DFT results

## (O2)Zn2F5 in Cmmm
r2SCAN results
electric field gradient Vzz at Zn: -0.84 ×10²¹ V/m²
(Vxx − Vyy)/Vzz at the Zn site: 0.41
Zn NQCC (absolute value): 2.49 MHz
highest NQR transition frequency for Zn: 0.724 MHz
electric field gradient Vzz at O: -13.8 ×10²¹ V/m²
(Vxx − Vyy)/Vzz at the O site: 0.12

## RbMnIBr2 in P21/m
r2SCAN+U+rVV10 results
electric field gradient Vzz at Rb: 2.47 ×10²¹ V/m²
(Vxx − Vyy)/Vzz at the Rb site: 0.06
Rb NQCC (absolute value): 7.98 MHz
highest NQR transition frequency for Rb: 3.99 MHz
electric field gradient Vzz at Mn: 5.80 ×10²¹ V/m²
(Vxx − Vyy)/Vzz at the Mn site: 0.70

## Hf3PN6 in Cmc21
r2SCAN results
electric field gradient Vzz at P: -0.87 ×10²¹ V/m²
(Vxx − Vyy)/Vzz at the P site: 0.35

## Zr4SiC2Sb in P-6m2
r2SCAN results
electric field gradient Vzz at Si: -8.28 ×10²¹ V/m²
(Vxx − Vyy)/Vzz at the Si site: 0.00
electric field gradient Vzz at C: 0.10 ×10²¹ V/m²
(Vxx − Vyy)/Vzz at the C site: 0.00
electric field gradient Vzz at Sb: -23.6 ×10²¹ V/m²
(Vxx − Vyy)/Vzz at the Sb site: 0.00

## NiPtRhO6 in P-31c
r2SCAN+U results
electric field gradient Vzz at O: -7.69 ×10²¹ V/m²
(Vxx − Vyy)/Vzz at the O site: 0.53
O NQCC (absolute value): 4.76 MHz
highest NQR transition frequency for O: 1.36 MHz

## RaGaAtO6 in P312
r2SCAN results
electric field gradient Vzz at At: 3.50 ×10²¹ V/m²
(Vxx − Vyy)/Vzz at the At site: 0.00
electric field gradient Vzz at O: 13.6 ×10²¹ V/m²
(Vxx − Vyy)/Vzz at the O site: 0.37
O NQCC (absolute value): 8.42 MHz
highest NQR transition frequency for O: 2.46 MHz

## BaFe(PO4)F2 in P21/c
r2SCAN+U results
electric field gradient Vzz at Ba: 7.21 ×10²¹ V/m²
(Vxx − Vyy)/Vzz at the Ba site: 0.75
Ba NQCC (absolute value): 41.1 MHz
highest NQR transition frequency for Ba: 22.4 MHz
electric field gradient Vzz at P: -2.24 ×10²¹ V/m²
(Vxx − Vyy)/Vzz at the P site: 0.73

## SrAg3Mn4O12 in Im-3
r2SCAN+U results
electric field gradient Vzz at Ag: -7.53 ×10²¹ V/m²
(Vxx − Vyy)/Vzz at the Ag site: 0.40
electric field gradient Vzz at Sr: 0.00 ×10²¹ V/m²
electric field gradient Vzz at Mn: -0.70 ×10²¹ V/m²
(Vxx − Vyy)/Vzz at the Mn site: 0.00
Mn NQCC (absolute value): 5.57 MHz